At the r²SCAN level, W on In's site in zinc-blende InP (F-43m) (in its lowest form at each charge) shows a charge-state transition level (+1/0) referenced to the VBM of 0.97 eV, a pressure coefficient of ε(+1/0) − E_V of -15 meV/GPa and a pressure coefficient of the depth of the (+1/0) charge transition level below the conduction band edge of 101 meV/GPa.
At the DD-r²SCAN level, P substituting for C adjacent to vanadium substituting for Si in 4H-SiC (lowest-energy configuration for each charge state) (remark: not checked against measurements) shows a charge-state transition level (+1/0) referenced to the VBM of 1.64 eV, a pressure coefficient of ε(+1/0) − E_V of 12 meV/GPa and a pressure coefficient of the depth of the (+1/0) charge transition level below the conduction band edge of -9 meV/GPa.
According to PBEsol on r²SCAN geometries, an Sn atom dissolved interstitially in amorphous ZrO₂ (ensemble mean over amorphous models, lowest-energy site in each) (remark: not checked against measurements; a learned potential made the glass) has a charge-state transition level (+4/+2) referenced to the VBM of 1.85 eV and a charge-state transition level (+2/0) referenced to the VBM of 2.93 eV.
At the HSE06 level, a Br_O center in ordered Hf₀.₅Zr₀.₅O₂ (P1̄, No. 2) (chemically ordered alloy, 2i lattice site, neighbour shell of 1 Hf, 2 Zr and 1 O with mean radius 2.20 Å) (remark: the host's gap may be too narrow; this method missed its lab check) shows a charge-state transition level (+3/+1) referenced to the VBM of 1.02 eV and a charge-state transition level (+3/+1) under the CBM of 4.43 eV.
At the DD-RSH-CAM level, an Agᵢ center in rhombohedral LaAlO₃ (remark: a lower state may be missing; the guest may have taken a host atom's site; not converged with the cell's size; less sure for a partly filled d or f shell; r2SCAN misplaces the host's 4f levels; the host's gap may be too wide; this method missed its lab check) shows a charge-state transition level (+1/-1) referenced to the VBM of 5.74 eV and a charge-state transition level (+1/-1) under the CBM of 0.68 eV.
According to DD-RSH-CAM, vanadium (V, which isn't a vacancy) on Al's site in GaAlSb2 (P-4m2) (an ordered alloy) (remark: spin-orbit coupling matters here, and is left out; less sure for a partly filled d or f shell; this method missed its lab check) has an acceptor ionization energy (0/-1) of 0.51 eV and a charge-state transition level (0/-1) under the CBM of 0.65 eV.
According to r²SCAN, Ir on Ge's site in rutile GeO2 (P42/mnm) (in its lowest form at each charge) (remark: not checked against measurements) has an acceptor ionization energy (0/-1) of 2.12 eV, a pressure coefficient of ε(0/-1) − E_V of 13 meV/GPa and a pressure coefficient of the depth of the (0/-1) charge transition level below the conduction band edge of 38 meV/GPa.
At the r²SCAN with HSE06 band edges level, a Wᵢ center in monoclinic HfO₂ (P2₁/c, No. 14) (remark: a lower state may be missing; spin-orbit coupling matters here, and is left out; less sure for a partly filled d or f shell; a charge may not be stable; the host's gap may be too narrow) shows an acceptor ionization energy (0/-1) of 4.96 eV, a charge-state transition level (0/-1) under the CBM of 0.73 eV, a charge-state transition level (-1/-2) referenced to the VBM of 5.01 eV and a charge-state transition level (-1/-2) under the CBM of 0.68 eV.